InGaZnO4 (amorphous), H atom (neighbours In at 1.83 Å (which has 5 O), Zn at 2.02 Å (4 O), In at 2.17 Å (4 O); nearest O at 2.31 and 2.62 Å) at interstitial H (charge -1; as H on metal; nearest metals In at 1.8 Å, Zn at 2.0 Å, In at 2.2 Å, In at 2.7 Å and Zn at 2.8 Å)
functional: HSE06 on r²SCAN geometries
remark: such values missed their lab check, which had only other elements; a learned potential made the glass; usually not the lowest form at this charge
quadrupole coupling C_Q of ²H: 0.051 MHz
field-gradient asymmetry η: 0.32